DFT results

- cubic Cu-Ni compound Cu$_7$Ni (space group Fm$\bar{3}$m), neutral Ni-site vacancy, 32-atom host supercell, Ni-rich regime: vdW-DF-cx (remark: doubtful: it includes the strain energy of another functional's geometry) ΔE$_f$ 1.45 eV
- rhombohedral SnSb$_2$S$_2$Te$_2$ (space group R$\bar{3}$m), neutral Te-site vacancy, 28-atom supercell, elemental reference states: r2SCAN ΔE$_f$ -0.28 eV